Computed values

| Formula | Space group | Case | Theory | Remark | Result |
|---|---|---|---|---|---|
| Ba₃Ti₂MnO₉ | No. 164 | neutral point defect V_O (next to 1 Mn and 1 Ti), 30-atom cell, from the pure elements | DFT-HSE06 | doubtful: it includes the strain energy of another functional's geometry | defect formation enthalpy ΔHf 1.5 eV |
| HfNbMn₂ | No. 225 | (110) facet, 8.7 Å film | mBEEF | doubtful: it includes the strain energy of another functional's geometry | surface energy per unit area 2.3 J m-2 |
| Pd2Si | Fm-3m | - | DFT-PBEsol | - | electronic density of states near the Fermi level (within about 0.4 eV) 0.449 states/eV per atom |
| V₅Ge | No. 65 | (100) facet, 8.2 Å film | DFT-r2SCAN | - | work function 4.9 eV |
| In₆CN₂ | No. 2 | - | DFT-PBEsol | - | electronic density of states near the Fermi level (within about 0.4 eV) 0.230 states/eV per atom |
| NiAu₂Zn₂ | - | (001) slab, about 11 Å thick (on the ordered crystal's own axes) | MS-B86bl | - | electronic density of states near the Fermi level (within about 0.2 eV) 0.456 states/eV per atom |
| ZnTe | P6422 | Zr substituting for Zn, 1 in 12 | DFT-r2SCAN | - | lattice parameter a 4.306 Å; c-axis length 9.879 Å; average distance from the impurity site to the 4 nearest atoms 2.867 Å; per-atom volume change ΔV/V0 2.485 % |
| GeBiGaTe₄ | No. 12 | two-dimensional structure, 2 layers | DFT (LDA) | - | ionisation energy 4.8 eV |
| NbTi₃O₈ | No. 12 | neutral point defect V_Ti (site 2 of 2), 36-atom cell, from the pure elements | DFT-PBEsol | - | defect formation enthalpy ΔHf 7.1 eV |
| Pt₁₂SiGe₃ | No. 111 | - | DFT-PBEsol | - | formation energy from the elements -0.4 eV per atom |
| blue gold (AuIn₂) | - | point defect Ti_In, 6.25% Ti | DFT-r2SCAN | - | lattice parameter a 6.531 Å; average distance from the impurity site to the 4 nearest atoms 2.721 Å; per-atom volume change ΔV/V0 -1.706 % |
| Ba₂Cu₂HfS₅ | No. 12 | neutral point defect V_S (next to 1 Cu), 30-atom cell | DFT-PBEsol | doubtful | calculated largest energy gap near the Fermi level 0.330 eV |
| In₂BP₃ | No. 119 | point defect Fe_In, 1 in 10 | DFT-r2SCAN | - | average distance from the impurity site to the 4 nearest atoms 2.239 Å; per-atom volume change ΔV/V0 -6.584 % |
| Mg₂InN | No. 194 | (112̄0) facet, 6.4 Å film | DFT-r2SCAN | doubtful: the cells may differ in a second way, such as a distortion that only some of them made, so their differences needn't come from the stated change | work function 3.6 eV |
| Mn5Fe2Ni3 | P4/mmm | (110) surface, 8.0 Å film | DFT-PBEsol | doubtful | work function 4.7 eV |
| La₄H₃F₉ | No. 8 | - | PET-MAD-S 1.6 (machine-learned potential) | - | average volume per atom 14 Å^3/atom |